Simulation summary

Crystal & Case & Functional & Remark & Molecular adsorption energy (negative if bound) [eV] \\
\hline
a-SiO2 (4.1 OH/nm²) & (1-ethyl-1,4-cyclohexadiene)(ethylbenzene)ruthenium adsorbed, slab cell with a surface area of 1.45 nm² & r²SCAN+rVV10 & not checked against measurements; one patch of a glass that a learned potential made; the reference surface relaxed to a lower form; the slab has a lower form & -1.27 \\
bare (0001) face of ruthenium & MoCl5 adsorbed on a full inhibitor layer of acetylacetone (enol) (bound by Hacac → C5H7O2* + ½ H2; 2.5 per nm²), slab cell with a surface area of 1.57 nm² & r²SCAN+rVV10 & not checked against measurements; it binds more strongly between the inhibitors; the adsorbed precursor is ionized, so this holds only at about one per cell & -2.03 \\
a-HfO2 (6.7 OH/nm²) & HfCl4 adsorbed on a full inhibitor layer of trimethoxy(phenyl)silane (bound by SiPh(OMe)3 + H* → SiC8H11O2* + CH4O; 2.5 per nm²), slab cell with a surface area of 1.19 nm² & optB88-vdW//r²SCAN+rVV10 & not checked against measurements; one patch of a glass that a learned potential made & -0.97 \\
bare (110) face of tungsten & methoxo(methyl)bis(methylcyclopentadienyl)hafnium adsorbed on a full inhibitor layer of trimethoxy(propyl)silane (bound by Si(nPr)(OMe)3 → SiC5H13O2* + CH2O* + ½ H2; 2.0 per nm²), slab cell with a surface area of 1.48 nm² & rev-vdW-DF2//r²SCAN+rVV10 & not checked against measurements & -1.01 \\
NH2/NH-terminated amorphous Si3N4 (4.3 NH2/nm², 4.3 NH/nm²) & tetrakis(ethylmethylamido)hafnium adsorbed on a full inhibitor layer of acetic acid (bound by AcOH + NH2* → C2H3O2* + NH3; 4.3 per nm²), less one molecule per cell,, slab cell with a surface area of 1.16 nm² & r²SCAN+rVV10 & not checked against measurements; crowded by its periodic images; one patch of a glass that a learned potential made; the slab has a lower form & -1.21 \\
a-Al2O3 (7.2 OH/nm²) & bis(cyclopentadienyl)dihydridomolybdenum adsorbed on a full inhibitor layer of bis(dimethylamino)dimethylsilane (bound by SiMe2(NMe2)2 + H* → SiC4H12N* + C2H7N; 1.8 per nm²), less one molecule per cell,, slab cell with a surface area of 1.11 nm² & ωB97M-V//r²SCAN+rVV10 & not checked against measurements; one patch of a glass that a learned potential made; the slab has a lower form & -1.24 \\
bare (110) face of molybdenum & GaCl3 adsorbed on a full inhibitor layer of (dimethylamino)trimethylsilane (bound by SiMe3(NMe2) → SiC5H14N* + ½ H2; 2.0 per nm²), slab cell with a surface area of 1.54 nm² & r²SCAN+rVV10 & not checked against measurements & -2.13 \\
bare TiN(100) & bis(cyclopentadienyl)ruthenium adsorbed on a full inhibitor layer of butanethiol (bound by BuSH → C4H9S* + ½ H2; 5.6 per nm²), 1.78 nm² cell & optB88-vdW//r²SCAN+rVV10 & not checked against measurements; the reference layer relaxed to a lower form & -0.58 \\
bare (111) face of copper & MoO2Cl2 adsorbed on a full inhibitor layer of butylphosphonic acid (bound by BuPO3H2 → PC4H10O3* + ½ H2; 5.4 per nm²), slab cell with a surface area of 1.48 nm² & r²SCAN+rVV10 & not checked against measurements & -0.38 \\